First-principles data

r2SCAN meta-GGA gives cubic GaSb [#216] (one-dimensional strain normal to (110), laterally clamped) (remark: not checked against measurements) an ideal strength in uniaxial strain (first peak of the true stress) of 11.0 GPa, an engineering tensile strain at the peak stress of 24 % and a ratio of the ideal strength to the longitudinal modulus of 0.105. HSE06 on r2SCAN geometries predicts that cubic AlAs [#216] (one-dimensional strain normal to (110), laterally clamped) (remark: not checked against measurements) has an ideal strength in uniaxial strain (estimated at r2SCAN's peak strain) of 17.1 GPa.